1. aqueous cleavage of the Sn-O bond of Sn(OH)3-OIn(OH)2(H2O) (a cluster model of an oxide of In, Ga, Zn or Sn, such as IGZO or ITO) by HF with H3O⁺, alternative to the lowest reaction path found, bond from metal to entering group formed first, 3 extra explicit waters, c(etchant) = 1 mol/L, etchant fragments already together: r²SCAN-D4/SMD//B3LYP-D4 (remark: this method missed its lab check; the metal has fewer neighbors than in many solids, so may react far more easily than its film; the metal may hold too few waters; ωB97M-V's barriers on metals are below measured ones; forms with a further bridge, which can be much lower, were left out) Gibbs energy of activation at 25 °C taken as the largest increase from the reactants or any preceding minimum 60.6 kJ/mol
2. aqueous cleavage of the Si-B bond of SiH2(OH)-BH3⁻ (a cluster model of boron-doped silicon) by HF, adduct-free direct pathway, 1 M etchant, 3 added explicit waters: r²SCAN-D4/SMD//B3LYP-D4 (remark: this method missed its lab check) Gibbs energy of activation at 25 °C taken as the largest increase from the reactants or any preceding minimum 64.7 kJ/mol, log₁₀(k_TST/s⁻¹) per bond (25 °C, [etchant] = 1 M) 1.5
3. the aqueous oxidation of the Si-H bond of Si(SiH3)2F-H (a cluster model of silicon) by H2O2, 3 further explicit waters, etchant at 1 mol/L, multistep oxidation: ωB97M-V/SMD//B3LYP-D4 (remark: this method missed its lab check) Gibbs energy of activation at 25 °C taken as the largest increase from the reactants or any preceding minimum 105.2 kJ/mol, log₁₀(k_TST/s⁻¹) per bond (25 °C, [etchant] = 1 M) -5.6, per-bond log_10(k_TST/L mol⁻¹ s⁻¹) at 25 °C in the dilute limit -5.6
4. cleavage of the Si–N bond of the silicon nitride cluster model SiF3-N(SiH3)2 by H2SO4 in aqueous solution, with 3 extra waters treated explicitly, 1 mol L⁻¹ preassembled etchant, via an associative path other than the lowest path identified: ωB97M-V/SMD//B3LYP-D4 (remark: this method missed its lab check; rough, as a constrained structure stands in for a saddle; ωB97M-V's Si-N barriers are far below those from measured etch rates) Gibbs energy of activation at 25 °C taken as the largest increase from the reactants or any preceding minimum 51.4 kJ/mol
5. acid-hydrolytic rupture of the Si–N linkage of Si(NH2)2F-NHSiH3 (a molecular model of silicon nitride) by H3O⁺ in aqueous media, 6 extra explicit H2O, [etchant] = 1 M, associative alternative to the lowest pathway found: PBE0-D3(BJ)/SMD//B3LYP-D4 (remark: this method missed its lab check; ωB97M-V's Si-N barriers are far below those from measured etch rates) Gibbs energy of activation at 25 °C taken as the largest increase from the reactants or any preceding minimum 32.5 kJ/mol
6. aqueous-phase attack of the HF2⁻ ion that cleaves the Si–N bond of Si(NH2)3-NH2 (a cluster representing silicon nitride), 3 extra explicit H2O, [etchant] = 1 M, associative alternative to the lowest pathway found: DLPNO-CCSD(T)/CBS//B3LYP-D4 plus ωB97M-V/SMD solvation (remark: this method missed its lab check; ωB97M-V's Si-N barriers are far below those from measured etch rates) Gibbs energy of activation at 25 °C taken as the largest increase from the reactants or any preceding minimum 48.4 kJ/mol
7. aqueous oxidation of the Si-H bond of Si(AsH2)(SiH3)(OH)-H (a cluster model of silicon with arsenic) by HO2⁻, 1 M etchant, +3 explicit H2O, multi-step oxidation: PBE0-D3(BJ)/SMD//B3LYP-D4 (remark: this method missed its lab check) Gibbs energy of activation at 25 °C taken as the largest increase from the reactants or any preceding minimum 64.0 kJ/mol, log₁₀(k_TST/s⁻¹) per bond (25 °C, [etchant] = 1 M) 1.6
8. aqueous Si–N bond cleavage by OH⁻ at a SiH-NH corner site of the Si4(NH)6 cage model of silicon nitride (other corners H-terminated), associative attack at 1 molar etchant, with 3 more water molecules included explicitly: LC-ωPBE-D3(BJ)/SMD//B3LYP-D4 (remark: this method missed its lab check; ωB97M-V's Si-N barriers are far below those from measured etch rates) Gibbs energy of activation at 25 °C taken as the largest increase from the reactants or any preceding minimum 49.1 kJ/mol, log₁₀(k_TST/s⁻¹) per bond (25 °C, [etchant] = 1 M) 4.2